DFT results

NaV$_{2}$F$_{6}$ (P4/n, No. 85)
functional: PBE+U
maximum on-site magnetic moment: 2.16 Bohr magnetons
saturation magnetisation μ_0M_s: 0.46 T
energy advantage of parallel spin alignment over the best alternative arrangement: 1 meV per magnetic atom